Relaxed structures from a DFT study of Cu on Ga's site at the Ga core of the 30° Shockley partial in GaSb (F-43m)

They can include metastable forms and reference structures, such as a clean host or a free molecule. Learned potentials proposed many of the starting structures, and made any amorphous part.

The defect in the perfect supercell (CuGa287Sb288), relaxed in r2SCAN:
576
Lattice="22.5373 -21.2484 0 22.5373 21.2484 0 0 0 17.3492" pbc="T T T"
Sb 22.538 -18.592 0
Ga 25.04 -17.707 0
Sb 17.53 -15.05 0.001
Sb 25.04 -15.052 0.001
Ga 20.035 -14.165 0.001
Ga 27.543 -14.166 0.001
Sb 12.522 -11.511 0
Sb 20.034 -11.507 0.002
Sb 27.542 -11.512 0.003
Ga 15.025 -10.625 0.001
Ga 22.539 -10.623 0.002
Sb 15.026 -7.966 0
Sb 22.54 -7.967 0.002
Sb 30.059 -7.972 0.003
Ga 10.015 -7.084 0
Ga 17.53 -7.081 0.001
Ga 25.046 -7.085 0.002
Sb 10.017 -4.426 -0.001
Sb 17.531 -4.422 0
Sb 25.05 -4.429 0.001
Ga 27.559 -3.55 -0.001
Ga 5.006 -3.542 -0.001
Ga 12.52 -3.539 -0.001
Ga 20.037 -3.539 0.001
Sb 5.008 -0.885 -0.001
Sb 12.521 -0.88 -0.001
Sb 20.036 -0.881 -0.001
Sb 27.554 -0.892 0.001
Sb 42.573 -0.885 -0.001
Ga -0.001 0 -0.001
Ga 7.511 0.002 0
Ga 15.024 0.007 -0.001
Ga 22.542 0.002 0
Ga 30.061 -0.012 -0.001
Sb 30.055 2.647 0.001
Sb 7.512 2.658 -0.001
Sb 22.538 2.659 -0.001
Sb 37.567 2.654 0.002
Ga 10.015 3.548 0
Ga 25.044 3.541 0
Ga 32.559 3.531 0.001
Ga 40.069 3.539 0
Sb 10.016 6.205 -0.002
Sb 25.041 6.198 -0.001
Sb 32.556 6.191 0.001
Ga 27.545 7.081 0
Ga 35.059 7.078 0.001
Sb 27.544 9.737 -0.001
Ga 30.048 10.621 0
Sb 30.049 13.279 -0.002
Ga 17.466 14.149 0.007
Ga 20.023 17.705 -0.002
Ga 36.351 -7.115 2.143
Ga 21.286 -17.707 2.169
Sb 21.285 -15.05 2.17
Sb 28.798 -15.05 2.169
Ga 16.278 -14.167 2.17
Ga 23.789 -14.165 2.17
Sb 16.277 -11.508 2.17
Sb 23.788 -11.509 2.171
Sb 31.307 -11.505 2.166
Ga 11.268 -10.627 2.169
Ga 18.782 -10.623 2.171
Ga 26.293 -10.625 2.171
Ga 33.812 -10.612 2.158
Sb 11.269 -7.969 2.168
Sb 18.782 -7.965 2.17
Sb 26.296 -7.97 2.172
Sb 33.821 -7.957 2.155
Ga 13.772 -7.082 2.169
Ga 21.288 -7.081 2.171
Ga 28.803 -7.092 2.167
Sb 6.26 -4.428 2.167
Sb 13.774 -4.424 2.168
Sb 21.289 -4.424 2.169
Sb 28.813 -4.434 2.168
Sb 36.312 -4.445 2.16
Ga 31.325 -3.563 2.154
Ga 38.812 -3.556 2.155
Ga 8.763 -3.542 2.168
Ga 16.278 -3.538 2.168
Ga 23.797 -3.543 2.17
Sb 1.253 -0.885 2.168
Sb 8.764 -0.884 2.168
Sb 16.278 -0.879 2.167
Sb 23.794 -0.886 2.169
Sb 31.314 -0.9 2.167
Sb 38.818 -0.893 2.167
Ga 3.756 0.001 2.168
Ga 11.267 0.003 2.168
Ga 18.782 0.006 2.167
Ga 26.301 -0.005 2.169
Ga 33.818 -0.017 2.163
Ga 41.318 -0.003 2.166
Sb 33.813 2.646 2.168
Sb 3.757 2.656 2.168
Sb 11.268 2.661 2.167
Sb 18.78 2.665 2.165
Sb 26.297 2.652 2.169
Sb 41.321 2.655 2.169
Ga 6.259 3.543 2.168
Ga 21.286 3.547 2.167
Ga 28.802 3.535 2.169
Ga 36.314 3.536 2.17
Ga 13.77 3.551 2.166
Sb 13.769 6.21 2.164
Sb 21.282 6.203 2.164
Sb 28.799 6.193 2.169
Sb 36.312 6.196 2.17
Ga 8.764 7.089 2.167
Ga 16.27 7.102 2.162
Ga 23.787 7.086 2.168
Ga 31.302 7.077 2.17
Sb 23.786 9.741 2.164
Sb 31.302 9.735 2.168
Sb 16.265 9.76 2.154
Ga 18.77 10.635 2.164
Ga 26.29 10.624 2.168
Sb 18.777 13.29 2.16
Sb 26.291 13.28 2.165
Ga 21.279 14.167 2.166
Ga 28.795 14.164 2.167
Sb 21.285 16.824 2.165
Ga 23.787 17.707 2.167
Sb 22.538 -18.592 4.337
Ga 25.041 -17.706 4.337
Sb 17.53 -15.051 4.339
Sb 25.042 -15.05 4.338
Ga 20.034 -14.165 4.339
Ga 27.546 -14.165 4.338
Sb 12.521 -11.511 4.338
Sb 20.033 -11.508 4.339
Sb 27.548 -11.509 4.338
Ga 15.024 -10.624 4.338
Ga 22.538 -10.623 4.34
Ga 30.054 -10.625 4.335
Sb 15.025 -7.966 4.337
Sb 22.538 -7.966 4.34
Sb 30.057 -7.969 4.337
Ga 10.015 -7.084 4.337
Ga 17.529 -7.08 4.338
Ga 25.045 -7.085 4.34
Ga 32.568 -7.095 4.327
Sb 10.017 -4.427 4.336
Sb 17.531 -4.422 4.337
Sb 25.05 -4.428 4.338
Sb 32.565 -4.435 4.336
Sb 40.066 -4.428 4.332
Ga 35.072 -3.555 4.329
Ga 5.007 -3.542 4.337
Ga 12.52 -3.54 4.337
Ga 20.036 -3.538 4.338
Ga 27.558 -3.549 4.336
Sb 5.009 -0.885 4.336
Sb 12.521 -0.882 4.336
Sb 20.035 -0.88 4.336
Sb 27.554 -0.892 4.338
Sb 35.065 -0.894 4.337
Sb 42.571 -0.886 4.336
Ga -0.001 0 4.336
Ga 7.511 0.001 4.337
Ga 15.024 0.006 4.336
Ga 22.542 0.002 4.338
Ga 30.061 -0.013 4.336
Ga 37.568 -0.008 4.335
Sb 30.055 2.647 4.338
Sb 7.512 2.658 4.337
Sb 15.023 2.664 4.335
Sb 22.538 2.658 4.336
Sb 37.566 2.652 4.338
Ga 10.015 3.546 4.337
Ga 17.527 3.55 4.333
Ga 25.044 3.54 4.338
Ga 32.559 3.531 4.337
Ga 40.068 3.54 4.338
Sb 10.017 6.202 4.336
Sb 17.525 6.207 4.331
Sb 25.041 6.197 4.336
Sb 32.557 6.191 4.337
Ga 12.52 7.092 4.335
Ga 20.03 7.09 4.334
Ga 27.546 7.079 4.338
Ga 35.059 7.079 4.339
Sb 12.521 9.747 4.332
Sb 20.029 9.745 4.332
Sb 27.544 9.736 4.336
Ga 15.027 10.629 4.334
Ga 22.533 10.628 4.335
Ga 30.048 10.62 4.338
Sb 15.027 13.283 4.341
Sb 22.538 13.283 4.333
Sb 30.05 13.278 4.335
Ga 17.53 14.162 4.334
Ga 25.041 14.166 4.336
Sb 25.042 16.822 4.335
Ga 20.031 17.704 4.334
Ga 21.286 -17.707 6.506
Sb 21.286 -15.05 6.507
Sb 28.799 -15.049 6.506
Ga 16.278 -14.166 6.507
Ga 23.79 -14.164 6.507
Sb 16.277 -11.508 6.507
Sb 23.791 -11.508 6.507
Sb 31.305 -11.506 6.507
Ga 11.268 -10.627 6.507
Ga 18.781 -10.622 6.507
Ga 26.297 -10.625 6.508
Sb 11.268 -7.969 6.506
Sb 18.781 -7.964 6.507
Sb 26.299 -7.969 6.508
Sb 33.81 -7.966 6.507
Ga 13.772 -7.082 6.506
Ga 21.286 -7.08 6.508
Ga 28.807 -7.089 6.508
Ga 36.318 -7.089 6.505
Sb 6.261 -4.428 6.504
Sb 13.774 -4.424 6.505
Sb 21.29 -4.423 6.506
Sb 28.808 -4.432 6.508
Sb 36.314 -4.43 6.507
Ga 31.316 -3.554 6.508
Ga 8.764 -3.542 6.505
Ga 16.277 -3.537 6.506
Ga 23.797 -3.542 6.508
Ga 38.818 -3.55 6.505
Sb 1.253 -0.885 6.505
Sb 8.765 -0.885 6.505
Sb 16.277 -0.879 6.505
Sb 23.795 -0.885 6.506
Sb 31.311 -0.895 6.508
Sb 38.817 -0.89 6.506
Ga 3.756 0.001 6.505
Ga 11.268 0.003 6.505
Ga 18.782 0.006 6.505
Ga 26.302 -0.005 6.508
Ga 33.815 -0.011 6.507
Ga 41.319 -0.003 6.505
Sb 33.811 2.649 6.507
Sb 3.757 2.657 6.506
Sb 11.268 2.66 6.505
Sb 18.78 2.665 6.504
Sb 26.297 2.652 6.507
Sb 41.32 2.655 6.506
Ga 6.26 3.543 6.506
Ga 13.771 3.549 6.505
Ga 21.286 3.546 6.505
Ga 28.803 3.533 6.508
Ga 36.314 3.536 6.507
Sb 13.771 6.204 6.505
Sb 21.283 6.202 6.504
Sb 28.799 6.191 6.507
Sb 36.312 6.195 6.507
Ga 8.765 7.087 6.506
Ga 16.275 7.087 6.504
Ga 23.788 7.084 6.505
Ga 31.303 7.075 6.507
Sb 16.276 9.741 6.504
Sb 23.787 9.74 6.504
Sb 31.302 9.734 6.506
Ga 11.274 10.626 6.506
Ga 18.779 10.629 6.503
Ga 26.291 10.623 6.505
Sb 18.785 13.284 6.503
Sb 26.295 13.28 6.504
Ga 21.287 14.167 6.503
Ga 28.798 14.164 6.505
Sb 21.285 16.823 6.504
Ga 23.788 17.707 6.504
Sb 22.538 -18.592 8.675
Ga 25.041 -17.706 8.675
Sb 17.53 -15.05 8.675
Sb 25.042 -15.05 8.675
Ga 20.034 -14.164 8.675
Ga 27.546 -14.164 8.676
Sb 12.521 -11.51 8.675
Sb 20.033 -11.507 8.675
Sb 27.548 -11.509 8.676
Ga 15.025 -10.624 8.676
Ga 22.538 -10.623 8.675
Ga 30.054 -10.625 8.679
Sb 15.025 -7.965 8.675
Sb 22.539 -7.966 8.675
Sb 30.058 -7.969 8.679
Ga 10.015 -7.084 8.675
Ga 17.529 -7.08 8.676
Ga 25.045 -7.085 8.677
Ga 32.568 -7.095 8.688
Sb 10.017 -4.426 8.674
Sb 17.531 -4.421 8.674
Sb 25.05 -4.428 8.677
Sb 32.565 -4.435 8.68
Sb 40.066 -4.428 8.678
Ga 35.072 -3.555 8.684
Ga 5.008 -3.541 8.673
Ga 12.52 -3.54 8.674
Ga 20.036 -3.537 8.676
Ga 27.558 -3.549 8.681
Sb 5.009 -0.885 8.673
Sb 12.521 -0.882 8.674
Sb 20.035 -0.879 8.674
Sb 27.554 -0.891 8.678
Sb 35.065 -0.894 8.678
Sb 42.572 -0.886 8.675
Ga -0.001 0 8.674
Ga 7.512 0.002 8.674
Ga 15.024 0.006 8.675
Ga 22.542 0.002 8.676
Ga 30.061 -0.013 8.681
Ga 37.568 -0.007 8.677
Sb 30.056 2.647 8.678
Sb 7.513 2.658 8.674
Sb 15.023 2.664 8.675
Sb 22.539 2.659 8.674
Sb 37.566 2.652 8.675
Ga 10.015 3.547 8.674
Ga 17.527 3.549 8.675
Ga 25.044 3.541 8.676
Ga 32.559 3.531 8.678
Ga 40.068 3.54 8.675
Sb 10.017 6.203 8.676
Sb 17.526 6.207 8.676
Sb 25.041 6.197 8.674
Sb 32.557 6.191 8.677
Ga 12.52 7.093 8.675
Ga 20.03 7.089 8.674
Ga 27.546 7.08 8.676
Ga 35.059 7.079 8.675
Sb 12.521 9.748 8.679
Sb 20.03 9.745 8.674
Sb 27.544 9.737 8.674
Ga 15.028 10.629 8.673
Ga 22.534 10.627 8.673
Ga 30.048 10.62 8.675
Sb 15.027 13.283 8.668
Sb 22.539 13.283 8.672
Sb 30.05 13.278 8.674
Ga 17.53 14.162 8.673
Ga 25.041 14.166 8.673
Sb 25.042 16.822 8.673
Ga 20.031 17.704 8.675
Ga 21.286 -17.706 10.843
Sb 21.286 -15.05 10.843
Sb 28.798 -15.049 10.844
Ga 16.278 -14.166 10.844
Ga 23.789 -14.165 10.844
Sb 16.278 -11.508 10.844
Sb 23.788 -11.509 10.843
Sb 31.307 -11.504 10.848
Ga 11.268 -10.627 10.844
Ga 18.782 -10.622 10.844
Ga 26.293 -10.625 10.844
Sb 11.269 -7.968 10.844
Sb 18.782 -7.964 10.844
Sb 26.296 -7.97 10.844
Ga 13.772 -7.082 10.844
Ga 21.288 -7.081 10.845
Sb 6.26 -4.427 10.842
Sb 13.774 -4.423 10.843
Sb 21.29 -4.423 10.844
Sb 28.813 -4.434 10.849
Ga 8.763 -3.541 10.842
Ga 16.278 -3.537 10.844
Ga 23.797 -3.542 10.846
Sb 1.254 -0.884 10.842
Sb 8.765 -0.884 10.842
Sb 16.278 -0.879 10.843
Sb 23.795 -0.885 10.844
Sb 31.314 -0.9 10.85
Sb 38.818 -0.892 10.845
Ga 3.756 0.001 10.842
Ga 11.268 0.004 10.842
Ga 18.782 0.007 10.844
Ga 26.301 -0.004 10.847
Ga 41.318 -0.003 10.845
Sb 33.813 2.646 10.848
Sb 3.757 2.657 10.843
Sb 11.268 2.662 10.843
Sb 18.78 2.665 10.844
Sb 26.297 2.653 10.844
Sb 41.321 2.656 10.843
Ga 6.26 3.544 10.843
Ga 21.286 3.547 10.844
Ga 28.802 3.535 10.846
Ga 36.314 3.536 10.844
Ga 13.77 3.552 10.843
Sb 13.77 6.21 10.846
Sb 21.283 6.203 10.844
Sb 28.799 6.193 10.844
Sb 36.312 6.196 10.844
Ga 8.764 7.09 10.845
Ga 16.271 7.101 10.844
Ga 23.788 7.086 10.843
Ga 31.303 7.077 10.845
Sb 23.786 9.742 10.843
Sb 31.302 9.735 10.844
Ga 18.771 10.635 10.841
Ga 26.29 10.624 10.843
Sb 18.779 13.289 10.845
Sb 26.291 13.28 10.843
Ga 21.28 14.167 10.84
Ga 28.795 14.164 10.843
Sb 21.286 16.824 10.843
Ga 23.787 17.708 10.841
Ga 33.812 -10.612 10.854
Sb 33.822 -7.956 10.86
Ga 28.804 -7.092 10.85
Ga 36.353 -7.116 10.867
Sb 36.313 -4.445 10.854
Ga 31.326 -3.563 10.862
Ga 38.812 -3.555 10.855
Ga 33.819 -0.018 10.852
Sb 16.267 9.758 10.852
Sb 22.538 -18.592 13.012
Ga 25.041 -17.707 13.012
Sb 25.04 -15.051 13.012
Sb 17.531 -15.05 13.012
Ga 20.035 -14.164 13.012
Ga 27.543 -14.166 13.013
Sb 12.521 -11.511 13.013
Sb 20.034 -11.507 13.012
Sb 27.543 -11.512 13.012
Ga 15.025 -10.625 13.013
Ga 22.539 -10.623 13.013
Ga 30.045 -10.625 13.016
Sb 15.026 -7.966 13.012
Sb 22.54 -7.966 13.013
Sb 30.06 -7.972 13.014
Ga 10.015 -7.084 13.012
Ga 17.53 -7.081 13.013
Ga 25.046 -7.085 13.015
Sb 32.586 -4.456 13.023
Sb 10.017 -4.425 13.011
Sb 17.531 -4.422 13.012
Sb 25.05 -4.428 13.014
Sb 40.065 -4.433 13.023
Ga 27.559 -3.55 13.018
Ga 5.006 -3.541 13.011
Ga 12.52 -3.539 13.012
Ga 20.037 -3.538 13.013
Sb 5.008 -0.885 13.011
Sb 12.521 -0.88 13.011
Sb 20.036 -0.881 13.012
Sb 27.555 -0.892 13.014
Sb 35.072 -0.909 13.019
Sb 42.574 -0.885 13.012
Ga -0.001 0 13.011
Ga 7.511 0.002 13.011
Ga 15.024 0.007 13.012
Ga 22.542 0.002 13.013
Ga 30.062 -0.012 13.018
Ga 37.566 -0.007 13.015
Sb 30.055 2.647 13.014
Sb 7.512 2.658 13.012
Sb 15.024 2.666 13.011
Sb 22.539 2.659 13.012
Sb 37.566 2.654 13.012
Ga 10.015 3.549 13.011
Ga 25.044 3.541 13.013
Ga 32.559 3.531 13.015
Ga 40.069 3.54 13.012
Ga 17.526 3.555 13.012
Sb 10.017 6.205 13.013
Sb 17.523 6.215 13.013
Sb 25.041 6.198 13.012
Sb 32.557 6.191 13.013
Ga 12.516 7.107 13.012
Ga 20.028 7.096 13.011
Ga 27.546 7.081 13.013
Ga 35.059 7.078 13.013
Sb 27.544 9.738 13.012
Sb 12.522 9.765 13.029
Sb 20.023 9.751 13.013
Ga 22.528 10.63 13.011
Ga 30.048 10.621 13.013
Ga 15.012 10.705 13.006
Sb 22.529 13.286 13.012
Sb 30.049 13.279 13.011
Ga 17.466 14.148 12.996
Ga 25.034 14.166 13.012
Sb 25.04 16.822 13.01
Ga 20.022 17.705 13.01
Ga 32.582 -7.128 13.069
Ga 35.103 -3.583 13.063
Sb 14.957 13.355 13.105
Ga 21.289 -17.703 15.181
Sb 28.792 -15.056 15.181
Sb 21.287 -15.047 15.181
Ga 16.279 -14.168 15.182
Ga 23.791 -14.163 15.182
Sb 16.278 -11.508 15.181
Sb 23.79 -11.508 15.182
Sb 31.294 -11.516 15.181
Ga 11.268 -10.627 15.181
Ga 18.782 -10.623 15.182
Ga 26.295 -10.625 15.182
Ga 33.772 -10.57 15.18
Sb 11.269 -7.968 15.18
Sb 18.783 -7.965 15.181
Sb 26.298 -7.969 15.183
Sb 33.939 -7.937 15.184
Ga 13.773 -7.082 15.181
Ga 21.288 -7.082 15.182
Ga 28.808 -7.094 15.183
Cu 36.307 -7.089 15.178
Sb 36.351 -4.557 15.183
Sb 6.26 -4.427 15.179
Sb 13.774 -4.423 15.18
Sb 21.29 -4.424 15.181
Sb 28.816 -4.435 15.183
Ga 31.33 -3.565 15.184
Ga 8.763 -3.54 15.18
Ga 16.278 -3.538 15.181
Ga 23.797 -3.543 15.182
Ga 38.776 -3.541 15.179
Sb 1.251 -0.887 15.179
Sb 8.764 -0.883 15.179
Sb 16.278 -0.879 15.179
Sb 23.795 -0.886 15.181
Sb 31.315 -0.902 15.183
Sb 38.827 -0.88 15.18
Ga 3.753 -0.002 15.18
Ga 11.267 0.005 15.18
Ga 18.782 0.007 15.18
Ga 26.302 -0.004 15.182
Ga 33.819 -0.019 15.183
Ga 41.323 0.004 15.18
Sb 33.813 2.645 15.182
Sb 3.754 2.653 15.18
Sb 11.268 2.663 15.18
Sb 18.78 2.665 15.179
Sb 26.297 2.653 15.181
Sb 41.324 2.662 15.181
Ga 6.255 3.539 15.18
Ga 21.286 3.549 15.18
Ga 28.802 3.536 15.182
Ga 36.314 3.534 15.182
Ga 13.77 3.554 15.179
Sb 13.769 6.215 15.179
Sb 21.282 6.205 15.179
Sb 28.799 6.193 15.181
Sb 36.312 6.195 15.182
Ga 8.755 7.083 15.181
Ga 16.266 7.117 15.178
Ga 23.787 7.087 15.18
Ga 31.303 7.077 15.182
Sb 23.784 9.743 15.179
Sb 31.302 9.736 15.181
Sb 16.253 9.777 15.177
Ga 18.759 10.647 15.178
Ga 26.289 10.625 15.18
Sb 18.75 13.301 15.177
Sb 26.291 13.281 15.179
Ga 21.258 14.165 15.178
Ga 28.794 14.165 15.18
Sb 21.281 16.823 15.178
Ga 23.783 17.706 15.179
Ga 30.045 -10.625 17.347
Ga 32.58 -7.127 17.295
Sb 32.586 -4.456 17.344
Sb 40.065 -4.432 17.335
Ga 35.103 -3.581 17.301
Sb 35.071 -0.908 17.347
Ga 37.566 -0.008 17.346
Sb 15.023 2.666 17.347
Ga 17.526 3.555 17.346
Sb 17.522 6.215 17.343
Ga 12.516 7.106 17.346
Ga 20.028 7.096 17.347
Sb 12.521 9.764 17.331
Sb 20.023 9.751 17.342
Ga 22.527 10.63 17.347
Ga 15.011 10.704 17.347
Sb 22.529 13.285 17.343
Sb 14.954 13.356 17.254
Ga 25.033 14.166 17.347
Sb 25.04 16.822 17.347
